First-principles data

At the r2SCAN with semicore states level, an O atom (bonded to 2 In and 2 Zn at 1.97 to 2.24 Å) in a-InZnO (In:Zn = 1:1) (defect-free, melt-quenched sample 5) (remark: such values missed their lab check; a learned potential made the glass; the sign means little, as η is near 1) shows a ¹⁷O quadrupole coupling constant (C_Q) of -1.07 MHz.

At the r2SCAN meta-GGA level, an O atom (bonded to 3 Ga; 3.20 Å from the defect) at an O vacancy (charge 0; the missing O was bonded to 1 Ga and 2 Zn; nearest metals Ga at 1.5 Å, Zn at 1.6 Å, Zn at 2.5 Å, Ga at 3.2 Å and Ga at 3.5 Å) in a-GaZnO (Ga:Zn = 5:1) (remark: such values missed their lab check; a learned potential made the glass) shows a ¹⁷O quadrupole coupling constant (C_Q) of 6.45 MHz and an EFG asymmetry parameter η of 0.03.

According to r2SCAN meta-GGA, an O atom (bonded to 1 In and 2 Ga; 3.97 Å from the defect) at interstitial H (charge -1; as a hydroxyl; nearest metals Ga at 2.6 Å, Ga at 2.7 Å, Ga at 2.8 Å, Ga at 2.9 Å and Ga at 3.0 Å) in a-InGaO (In:Ga = 1:5) (remark: such values missed their lab check; a learned potential made the glass; metals trap two of the electrons, and in HSE06 such forms are almost never as stable as charge +1; includes a lasting rearrangement of the glass) has a ¹⁷O quadrupole coupling constant (C_Q) of 6.39 MHz and an EFG asymmetry parameter η of 0.26.

At the r2SCAN with semicore states level, an O atom (bonded to 1 In, 1 Ga and 1 Zn at 1.85 to 2.04 Å) in amorphous In-Ga-Zn-O (In:Ga:Zn = 1:4:1) (defect-free, melt-quenched sample 6) (remark: such values missed their lab check; a learned potential made the glass) shows a ¹⁷O quadrupole coupling constant (C_Q) of 4.62 MHz.

At the r2SCAN meta-GGA level, an O atom (bonded to 2 In, 1 Ga and 1 Zn; 2.48 Å from the defect) at interstitial H (charge -1; as H on metal; nearest metals Ga at 1.6 Å, Zn at 1.8 Å, In at 2.5 Å, Zn at 2.7 Å and Ga at 3.1 Å) in amorphous In-Ga-Zn-O (In:Ga:Zn = 4:1:1) (remark: such values missed their lab check; a learned potential made the glass; usually not the lowest form at this charge; includes a lasting rearrangement of the glass) shows a ¹⁷O quadrupole coupling constant (C_Q) of 3.19 MHz and an EFG asymmetry parameter η of 0.39.

According to HSE06 on r2SCAN geometries, an O atom (bonded to 4 In; 2.90 Å from the defect) at an O vacancy holding two H (charge 0; as two H on metals; the missing O was bonded to 4 In; nearest metals In at 1.9 Å, In at 2.1 Å, In at 2.4 Å, In at 2.6 Å and In at 3.4 Å) in a-InZnO (In:Zn = 2:1) (remark: such values missed their lab check; a learned potential made the glass) has a ¹⁷O quadrupole coupling constant (C_Q) of -2.92 MHz.

At the HSE06 on r2SCAN geometries level, an O atom (bonded to 2 Ga and 2 Zn; 2.14 Å from the defect) at interstitial H (charge +1; as a hydroxyl; nearest metals Zn at 2.4 Å, Zn at 2.4 Å, Zn at 2.4 Å, Zn at 2.7 Å and Ga at 2.7 Å) in a-GaZnO (Ga:Zn = 1:1) (remark: such values missed their lab check; a learned potential made the glass) shows a ¹⁷O quadrupole coupling constant (C_Q) of -3.76 MHz.

According to LAK on r2SCAN geometries, an O atom (bonded to 3 Zn at 1.87 to 1.90 Å) in amorphous In-Zn oxide (In:Zn = 1:3) (defect-free, quenched sample 6) (remark: such values missed their lab check; a learned potential made the glass) has a ¹⁷O quadrupole coupling constant (C_Q) of 3.95 MHz.

According to r2SCAN meta-GGA, an O atom (bonded to 3 In and 1 Zn; 2.68 Å from the defect) at an O vacancy (charge 0; the missing O was bonded to 2 In and 1 Ga; nearest metals In at 1.7 Å, In at 1.9 Å, Ga at 2.6 Å, Ga at 3.1 Å and Ga at 3.4 Å) in amorphous In-Ga-Zn oxide (In:Ga:Zn = 3:2:1) (remark: such values missed their lab check; a learned potential made the glass) has a ¹⁷O quadrupole coupling constant (C_Q) of -2.23 MHz and an EFG asymmetry parameter η of 0.55.

According to LAK on r2SCAN geometries, an O atom (bonded to 2 Ga and 2 Zn at 1.91 to 2.12 Å) in amorphous In-Ga-Zn oxide (In:Ga:Zn = 1:3:2) (defect-free, quenched sample 6) (remark: such values missed their lab check; a learned potential made the glass; the sign means little, as η is near 1) has a ¹⁷O quadrupole coupling constant (C_Q) of -2.87 MHz.

According to HSE06 on r2SCAN geometries, an O atom (bonded to 2 In and 1 Ga; 3.20 Å from the defect) at an O vacancy (charge +2; the missing O was bonded to 3 In and 1 Ga; nearest metals In at 2.3 Å, Ga at 2.4 Å, In at 2.6 Å, In at 2.8 Å and In at 3.8 Å) in a-InGaO (In:Ga = 1:1) (remark: such values missed their lab check; a learned potential made the glass) has a ¹⁷O quadrupole coupling constant (C_Q) of 4.90 MHz.

According to LAK on r2SCAN geometries, an O atom (bonded to 2 In and 1 Ga; to 3 In and 1 Ga without the defect; 1.74 Å from the defect) at interstitial H (charge +1; as a hydroxyl; nearest metals Ga at 2.2 Å, Ga at 2.5 Å, In at 2.7 Å, In at 2.8 Å and Ga at 2.8 Å) in a-InGaO (In:Ga = 2:1) (remark: such values missed their lab check; a learned potential made the glass) has a ¹⁷O quadrupole coupling constant (C_Q) of 3.81 MHz.

According to HSE06 on r2SCAN geometries, an O atom (bonded to 3 In and 1 Zn; 2.72 Å from the defect) at an O vacancy (charge 0; the missing O was bonded to 3 In and 1 Zn; nearest metals In at 2.2 Å, In at 2.3 Å, Zn at 2.4 Å, Zn at 3.2 Å and Zn at 3.2 Å) in amorphous In-Ga-Zn oxide (In:Ga:Zn = 2:1:3) (remark: such values missed their lab check; a learned potential made the glass; it may ionize in a larger cell; includes a lasting rearrangement of the glass) has a ¹⁷O quadrupole coupling constant (C_Q) of 3.28 MHz.

According to LAK on r2SCAN geometries, an O atom (of a hydroxyl; neighbours Ga at 2.00 Å (which has 5 O), In at 2.13 Å (5 O), In at 2.47 Å (5 O); H at 1.000 Å; 1.0 Å from the defect) at interstitial H (charge +1; as a hydroxyl; nearest metals Zn at 2.5 Å, Ga at 2.5 Å, Zn at 2.5 Å, In at 2.7 Å and In at 2.7 Å) in amorphous In-Ga-Zn-O (In:Ga:Zn = 2:1:2) (remark: such values missed their lab check; a learned potential made the glass; includes a lasting rearrangement of the glass; the sign means little, as η is near 1) has a ¹⁷O quadrupole coupling constant (C_Q) of -5.11 MHz and an EFG asymmetry parameter η of 0.82.

At the r2SCAN meta-GGA level, an O atom (bonded to 2 In and 2 Zn; 2.70 Å from the defect) at interstitial H (charge -1; as H on metal; nearest metals In at 1.8 Å, In at 2.2 Å, Zn at 2.4 Å, Ga at 3.1 Å and Ga at 3.3 Å) in am-InGaZnO4 (remark: such values missed their lab check; a learned potential made the glass; usually not the lowest form at this charge; includes a lasting rearrangement of the glass) shows a ¹⁷O quadrupole coupling constant (C_Q) of 1.56 MHz and an EFG asymmetry parameter η of 0.44.

According to LAK on r2SCAN geometries, an O atom (bonded to 1 Ga and 2 Zn at 1.82 to 1.96 Å) in amorphous In-Ga-Zn-O (In:Ga:Zn = 1:1:4) (defect-free, melt-quenched sample 6) (remark: such values missed their lab check; a learned potential made the glass) has a ¹⁷O quadrupole coupling constant (C_Q) of 4.07 MHz.

According to HSE06 on r2SCAN geometries, an O atom (bonded to 3 In and 1 Ga; 3.68 Å from the defect) at interstitial H (charge +1; as a hydroxyl; nearest metals In at 2.5 Å, In at 2.7 Å, In at 2.9 Å, In at 3.2 Å and In at 3.3 Å) in a-InGaO (In:Ga = 3:1) (remark: such values missed their lab check; a learned potential made the glass) has a ¹⁷O quadrupole coupling constant (C_Q) of -1.91 MHz.

According to HSE06 on r2SCAN geometries, an O atom (bonded to 3 Ga; 3.85 Å from the defect) at interstitial H (charge -1; as H on metal; nearest metals Ga at 1.6 Å, Ga at 2.0 Å, Ga at 2.5 Å, Ga at 3.1 Å and Zn at 3.4 Å) in a-GaZnO (Ga:Zn = 2:1) (remark: such values missed their lab check; a learned potential made the glass; usually not the lowest form at this charge) has a ¹⁷O quadrupole coupling constant (C_Q) of 5.96 MHz.

At the r2SCAN with semicore states level, an O atom (bonded to 3 Ga and 1 Zn at 1.88 to 2.29 Å) in amorphous In-Ga-Zn-O (In:Ga:Zn = 1:2:1) (defect-free, melt-quenched sample 8) (remark: such values missed their lab check; a learned potential made the glass) shows a ¹⁷O quadrupole coupling constant (C_Q) of 3.36 MHz.

According to LAK on r2SCAN geometries, an O atom (bonded to 4 In; 3.22 Å from the defect) at an O vacancy (charge +2; the missing O was bonded to 3 In; nearest metals In at 2.3 Å, In at 2.5 Å, In at 3.2 Å, In at 3.6 Å and In at 3.7 Å) in amorphous In-Zn oxide (In:Zn = 5:1) (remark: such values missed their lab check; a learned potential made the glass; includes a lasting rearrangement of the glass) has a ¹⁷O quadrupole coupling constant (C_Q) of 1.90 MHz.

At the HSE06 on r2SCAN geometries level, an O atom (bonded to 1 In and 2 Ga; 3.38 Å from the defect) at interstitial H (charge +1; as a hydroxyl; nearest metals Zn at 2.3 Å, Zn at 2.4 Å, Ga at 2.4 Å, Ga at 2.5 Å and In at 3.0 Å) in amorphous In-Ga-Zn-O (In:Ga:Zn = 2:3:1) (remark: such values missed their lab check; a learned potential made the glass) shows a ¹⁷O quadrupole coupling constant (C_Q) of 3.68 MHz.

According to r2SCAN with semicore states, an O atom (bonded to 3 Ga at 1.81 to 1.97 Å) (the lower in coupling of 2 such) in a-InGaO (In:Ga = 1:2) (defect-free, melt-quenched sample 4) (remark: such values missed their lab check; a learned potential made the glass) has a ¹⁷O quadrupole coupling constant (C_Q) of 5.32 MHz.

At the r2SCAN with semicore states level, an O atom (bonded to 3 Ga at 1.86 to 1.97 Å) in am-Ga2O3 (defect-free, melt-quenched sample 8) (remark: such values missed their lab check; a learned potential made the glass) shows a ¹⁷O quadrupole coupling constant (C_Q) of 5.76 MHz.

According to LAK on r2SCAN geometries, an O atom (bonded to 2 Ga and 1 Zn; 2.88 Å from the defect) at an O vacancy holding one H (charge +1; as H on metal; the missing O was bonded to 2 Ga and 1 Zn; nearest metals Ga at 1.9 Å, Ga at 2.0 Å, Zn at 2.6 Å, Zn at 3.0 Å and Zn at 3.4 Å) in a-GaZnO (Ga:Zn = 1:5) (remark: such values missed their lab check; a learned potential made the glass) has a ¹⁷O quadrupole coupling constant (C_Q) of -3.80 MHz.

According to LAK on r2SCAN geometries, an O atom (bonded to 3 In; 3.03 Å from the defect) at interstitial H (charge -1; as H on metal; nearest metals In at 1.9 Å, In at 2.0 Å, In at 2.8 Å, In at 3.0 Å and In at 3.3 Å) in am-In2O3 (remark: such values missed their lab check; a learned potential made the glass; usually not the lowest form at this charge) has a ¹⁷O quadrupole coupling constant (C_Q) of 4.94 MHz.

At the LAK on r2SCAN geometries level, an O atom (bonded to 1 In and 3 Zn; 3.11 Å from the defect) at interstitial H (charge -1; as H on metal; nearest metals Zn at 1.6 Å, Zn at 1.7 Å, In at 3.1 Å, In at 3.4 Å and Zn at 3.4 Å) in amorphous In-Ga-Zn-O (In:Ga:Zn = 5:1:6) (remark: such values missed their lab check; a learned potential made the glass; usually not the lowest form at this charge; includes a lasting rearrangement of the glass) shows a ¹⁷O quadrupole coupling constant (C_Q) of -1.00 MHz.

At the r2SCAN meta-GGA level, an O atom (neighbours Ga at 1.88 Å (which has 5 O), Zn at 1.88 Å (4 O), Zn at 1.92 Å (4 O); 3.15 Å from the defect) at interstitial H (charge -1; as H on metal; nearest metals Zn at 1.6 Å, Zn at 1.9 Å, Zn at 2.7 Å, Ga at 2.9 Å and Zn at 3.3 Å) in amorphous In-Ga-Zn oxide (In:Ga:Zn = 1:3:6) (remark: such values missed their lab check; a learned potential made the glass; usually not the lowest form at this charge; includes a lasting rearrangement of the glass) shows a ¹⁷O quadrupole coupling constant (C_Q) of 5.79 MHz and an EFG asymmetry parameter η of 0.09.

At the HSE06 on r2SCAN geometries level, an O atom (neighbours Ga at 1.86 Å (which has 4 O), Ga at 1.90 Å (3 O), Zn at 1.99 Å (4 O); 3.15 Å from the defect) at an O vacancy with one H 2.6 Å away (charge -1; as H on metal; the missing O was bonded to 1 In, 1 Ga and 2 Zn; the metals nearest to the vacant site are Ga at 1.6 Å, In at 1.7 Å, Zn at 2.2 Å, Zn at 2.3 Å and Zn at 3.6 Å) in amorphous In-Ga-Zn-O (In:Ga:Zn = 2:1:1) (remark: such values missed their lab check; a learned potential made the glass; metals trap two of the electrons, and in HSE06 such forms are almost never as stable as charge +1) shows a ¹⁷O quadrupole coupling constant (C_Q) of 5.15 MHz and an EFG asymmetry parameter η of 0.31.

According to r2SCAN meta-GGA, an O atom (bonded to 1 In, 1 Ga and 1 Zn; 3.62 Å from the defect) at two interstitial H from a split H2 (charge 0; as one H on metal and a hydroxyl; the metals nearest to either H are Zn at 1.6 Å, Zn at 2.5 Å, In at 2.6 Å, In at 2.6 Å and In at 2.8 Å) in amorphous In-Ga-Zn-O (In:Ga:Zn = 1:1:2) (remark: such values missed their lab check; a learned potential made the glass) has a ¹⁷O quadrupole coupling constant (C_Q) of 5.65 MHz and an EFG asymmetry parameter η of 0.42.

According to LAK on r2SCAN geometries, an O atom (bonded to 4 In; 2.64 Å from the defect) at an O vacancy (charge +2; the missing O was bonded to 3 In and 1 Zn; nearest metals In at 2.5 Å, In at 2.6 Å, Zn at 2.7 Å, In at 2.9 Å and In at 3.4 Å) in amorphous In-Ga-Zn oxide (In:Ga:Zn = 3:1:1) (remark: such values missed their lab check; a learned potential made the glass) has a ¹⁷O quadrupole coupling constant (C_Q) of -1.09 MHz.